r2SCAN run on YZnSbO [P4/nmm, tetragonal], 600 K finished: size of cubic forces relative to harmonic forces in per cent for classical thermal motion = 27, four-phonon share of heat-carrying phonon scattering in per cent = 20, 100 × κC/(κP + κC) = 16
r2SCAN run on ordered MgSn0.5Si0.5P2 [I-4, tetragonal], 600 K finished: size of cubic forces relative to harmonic forces in per cent for classical thermal motion = 24, four-phonon share of heat-carrying phonon scattering in per cent = 12, 100 × κC/(κP + κC) = 2